First-principles data

r²SCAN gives silver copper indium telluride (AgCuInTe3) (Cm) a density of 6.067 g/cm³, a mean distance to the nearest neighbour of 2.629 Å, a lattice constant a of 14.72 Å, a lattice constant b of 4.351 Å, a lattice constant c of 6.320 Å and a β of the conventional cell of 115.2 °.
PBEsol gives lutetium manganese ruthenium germanide (LuMnRuGe2) (I-4m2) a density of 9.628 g/cm³, a mean distance to the nearest neighbour of 2.546 Å, a lattice constant a of 3.961 Å, a lattice constant c of 10.47 Å and a mean distance from the Lu site to its 16 nearest neighbours of 3.171 Å.
r²SCAN predicts that strontium tin sulfide (Sr3SnS) (Pm-3m) has a density of 3.816 g/cm³, a mean distance to the nearest neighbour of 3.057 Å, a lattice constant a of 5.646 Å and a mean distance from the S site to its 6 nearest neighbours of 2.823 Å.
r²SCAN predicts that sodium lanthanum tin oxide (NaLaSn2O6) (P4/mmm) has a density of 6.220 g/cm³, a mean distance to the nearest neighbour of 2.175 Å, a lattice constant a of 4.025 Å, a lattice constant c of 8.162 Å and a mean distance from the Sn site to its 6 nearest neighbours of 2.035 Å.
r²SCAN predicts that Cr3W2 (C2/m) has a density of 13.05 g/cm³, a mean distance to the nearest neighbour of 2.560 Å, a lattice constant a of 12.31 Å, a lattice constant b of 4.200 Å, a lattice constant c of 5.206 Å and a β of the conventional cell of 98.17 °.
HSE06+D3 gives IBr3 (P-1) a density of 3.911 g/cm³, a mean distance to the nearest neighbour of 2.609 Å, a lattice constant a of 5.817 Å, a lattice constant b of 6.443 Å, a lattice constant c of 8.923 Å and a mean distance from the Br site to its first shell of neighbours of 2.698 Å.
HSE06 gives PbSe3TeZn3 (Imm2) a density of 5.818 g/cm³, a mean distance to the nearest neighbour of 2.547 Å, a lattice constant a of 8.241 Å, a lattice constant b of 9.415 Å, a lattice constant c of 11.30 Å and a mean distance from the Pb site to its 4 nearest neighbours of 2.919 Å.
rVV10 predicts that S6Se2Ti3V (P3m1) has a density of 3.769 g/cm³, a mean distance to the nearest neighbour of 2.465 Å, a lattice constant a of 3.376 Å, a lattice constant c of 24.33 Å and a mean distance from the Ti site to its 6 nearest neighbours of 2.481 Å.
PBEsol predicts that silver germanide (Ag2Ge3) (P63/mmc) has a density of 7.379 g/cm³, a mean distance to the nearest neighbour of 2.681 Å, a lattice constant a of 4.139 Å, a lattice constant c of 13.15 Å and a mean distance from the Ag site to its 8 nearest neighbours of 2.705 Å.
r²SCAN predicts that TiNi2Ga (P4/mmm) has a density of 7.664 g/cm³, a mean distance to the nearest neighbour of 2.544 Å, a lattice constant a of 3.021 Å, a lattice constant c of 5.578 Å and a mean distance from the Ga site to its 14 nearest neighbours of 2.727 Å.
HSE06 gives Ag2HfSO6 (Fm-3m) a density of 8.370 g/cm³, a mean distance to the nearest neighbour of 1.897 Å, a lattice constant a of 7.456 Å and a mean distance from the S site to its 6 nearest neighbours of 1.660 Å.
PBEsol predicts that the Co-Au-Sn compound Co3Au3Sn2 (Pm) has a density of 13.40 g/cm³, a mean distance to the nearest neighbour of 2.608 Å, a lattice constant a of 5.331 Å, a lattice constant b of 4.256 Å, a lattice constant c of 5.491 Å and a β of the conventional cell of 91.36 °.
r²SCAN predicts that barium palladium arsenide (BaPd2As2) (C2/m) (under an applied pressure of 3 GPa) has a density of 8.087 g/cm³ and a mean distance to the nearest neighbour of 2.725 Å.
r²SCAN predicts that CdPb3S3Se (Pmmm) has a density of 7.297 g/cm³, a mean distance to the nearest neighbour of 2.869 Å, a lattice constant a of 4.139 Å, a lattice constant b of 5.959 Å, a lattice constant c of 8.388 Å and a mean distance from the Cd site to its 6 nearest neighbours of 2.858 Å.
rev-vdW-DF2 predicts that hafnium tin platinum sulfide (HfSnPt2S8) (P2/m) has a density of 6.348 g/cm³, a mean distance to the nearest neighbour of 2.441 Å, a lattice constant a of 8.217 Å, a lattice constant b of 3.621 Å, a lattice constant c of 8.327 Å and a β of the conventional cell of 94.84 °.
r²SCAN gives C2HfSiTa3 (Cmcm) a density of 13.24 g/cm³, a mean distance to the nearest neighbour of 2.244 Å, a lattice constant a of 3.314 Å, a lattice constant b of 10.41 Å, a lattice constant c of 11.25 Å and a mean distance from the Ta site to its first shell of neighbours of 2.225 Å.
r²SCAN gives lead niobium zirconium oxide (Pb3Nb2ZrO9) (P-3m1) a density of 8.423 g/cm³, a mean distance to the nearest neighbour of 2.189 Å, a lattice constant a of 5.795 Å, a lattice constant c of 7.067 Å and a mean distance from the Zr site to its 6 nearest neighbours of 2.097 Å.
Measurements on CSi (2H wurtzite, P63mc) find a density of 3.2 g/cm³ (single crystal, X-ray density, X-ray diffraction). HSE06 predicts that CSi (P3m1) has a density of 3.144 g/cm³, a mean distance to the nearest neighbour of 1.820 Å, a lattice constant a of 3.071 Å, a lattice constant c of 10.38 Å and a mean distance from the C site to its 4 nearest neighbours of 1.855 Å.
PBEsol predicts that the Ag-Ir-Co compound Ag3Ir2Co5 (P3m1) has a density of 12.67 g/cm³, a mean distance to the nearest neighbour of 2.517 Å, a lattice constant a of 2.655 Å, a lattice constant c of 21.53 Å and a mean distance from the Ag site to its 12 nearest neighbours of 2.747 Å.
As measured, Hf (α, P63/mmc) has a density of 13.3 g/cm³. r²SCAN gives Hf (Pm-3n) a density of 13.28 g/cm³, a mean distance to the nearest neighbour of 2.899 Å, a lattice constant a of 5.631 Å and a mean distance from the Hf site to its first shell of neighbours of 3.245 Å.
r²SCAN predicts that Hf3PdCoPtAl3 (P-6) has a density of 10.87 g/cm³, a mean distance to the nearest neighbour of 2.601 Å, a lattice constant a of 7.108 Å, a lattice constant c of 3.410 Å and a mean distance from the Pt site to its 6 nearest neighbours of 2.540 Å.
r²SCAN gives BaCuSO6 (P312) a density of 4.722 g/cm³, a mean distance to the nearest neighbour of 1.796 Å, a lattice constant a of 4.849 Å, a lattice constant c of 5.680 Å and a mean distance from the S site to its 6 nearest neighbours of 1.655 Å.
rVV10 predicts that C18H19I2FeN6O3S2 (Cc) has a density of 2.082 g/cm³, a mean distance to the nearest neighbour of 1.228 Å, a lattice constant a of 8.666 Å, a lattice constant b of 23.93 Å, a lattice constant c of 11.41 Å and a β of the conventional cell of 92.10 °.
r²SCAN predicts that the Au-Ga compound Au5Ga3 (P4/mmm) has a density of 14.29 g/cm³, a mean distance to the nearest neighbour of 2.759 Å, a lattice constant a of 3.522 Å, a lattice constant c of 11.19 Å and a mean distance from the Ga site to its 10 nearest neighbours of 2.846 Å.